| Formula | Case | Functional | Remark | Ir–C distance in the transition state, breaking bond [Å] | TS imaginary mode frequency with a frozen slab (absolute value) [cm^-1] | q_Bader(ads) at the TS [e] | Change in forward activation energy on including zero-point energy [eV] |
|---|---|---|---|---|---|---|---|
| surface step Ir(CH2CCH2)* → Ir* + CH2CCH2* on the Si-terminated (011) facet of IrSi (axis convention b < a < c) at 16.5 Si/nm² precoverage | surface cell area 1.57 nm² | rev-vdW-DF2 | the surface itself rearranges; the barrier may be too low, as DFT didn't follow the whole path | 3.09 | 121 | -2.29 | -0.08 |
| reaction Ir(Me-amd)(CO)2* → Ir(Me-amd)(CO)* + CO* on Ir(111) precovered with 1.9 Me-amd per nm² | 1.61 nm² cell, Me-amd: N,N'-dimethylacetamidinate | rev-vdW-DF2 | - | 2.66 | 35 | -0.54 | 0.00 |